First-principles data

BaSr3Ag4 (space group Im-3m) by r2SCAN => real part of the relative permittivity at 633 nm 2.0, imaginary part of the dielectric constant at a wavelength of 633 nm 7.6